Calculated properties

- Al-terminated CsCl-type NiAl(100) with 7.6 F atoms per nm², deposited at random and annealed, mean of 2 samples, 131 Å² surface cell: r²SCAN (remark: not checked against measurements) fraction of reflected electrons that keep their in-plane wavevector 0.44, fraction of electrons reflected into another band 0.06
- Cl adatom on MnP-type NiSi(010), one per surface cell, 114 Å² surface cell: r²SCAN (remark: not checked against measurements) fraction of reflected electrons that keep their in-plane wavevector 0.75, fraction of electrons reflected into another band 0.33